Crystal, System, Method, Remark, Result
"NH2/NH-terminated amorphous Si3N4 (4.3 NH2/nm², 4.3 NH/nm²)", "reaction N-H* + Ti(NMe2)4 → N-Ti(NMe2)3* + HNMe2 (Ti(NMe2)4 = tetrakis(dimethylamido)titanium) at a full inhibitor layer of acetic acid (bound by AcOH + NH2* → C2H3O2* + NH3; 4.3 per nm²), 1.16 nm² periodic slab, gas held at 10 Pa", transition-state theory on rev-vdW-DF2//r2SCAN+rVV10, not checked against measurements; its edge-sharing tetrahedra may be unusually reactive; one patch of a glass that a learned potential made; the slab has a lower form; with estimated vibrations, kB T² d ln k/dT for the reaction from the adsorbed state at 250 °C 1.48 eV; decadic logarithm of the rate coefficient in s⁻¹ for reaction out of the adsorbed state at 250 °C -4.1; log10 of the reactive sticking coefficient at 250 °C -18.0
clean (111) facet of Cu, "reaction [C2H5O]* + Hf(NEtMe)4 → NEtMe* + [C2H5O]Hf(NEtMe)3 (Hf(NEtMe)4 = tetrakis(ethylmethylamido)hafnium) at a full inhibitor layer of ethanol (bound by EtOH → C2H5O* + ½ H2; 4.7 per nm²), 1.48 nm² periodic slab, gas held at 10 Pa", transition-state theory on r2SCAN+rVV10, "not checked against measurements; from a constrained structure, not a true saddle; with estimated vibrations", "kB T² d ln k/dT for the reaction from the adsorbed state at 250 °C 1.20 eV; log10 A (s⁻¹), reaction from the adsorbed state, 250 °C 12.4; decadic logarithm of the rate coefficient in s⁻¹ for reaction out of the adsorbed state at 250 °C 0.8; log10 of the reactive sticking coefficient at 250 °C -13.7"